First-principles data

the ZrHf14AgO32(01-2) surface (P1) was studied in r2SCAN, where its surface energy equals 1.47 J/m². Within r2SCAN, the Ga2CdGeN4(102) surface (I-42m) is found to have a surface energy of 1.76 J/m². the WC-type vanadium nitride(11-20) surface (P-6m2) was studied in r2SCAN, where its surface energy equals 3.60 J/m². The (110) surface of Sr3CaMn3TiO12 (Pma2) was studied in r2SCAN, where its surface energy equals 1.27 J/m². Within r²SCAN+rVV10, the (4-3-11) surface of Lu3Pd4 (R-3) is found to have a surface energy of 1.59 J/m². the ZnCu2SiTe2S2(001) surface (Fmm2) was studied in r2SCAN, where its surface energy equals 0.45 J/m². the Hf3O(0001) surface (R-3c) was studied in r²SCAN+rVV10, where its surface energy equals 2.28 J/m². the AlZn2Hf(100) surface (P4/mmm) was studied in r2SCAN, where its surface energy equals 1.96 J/m².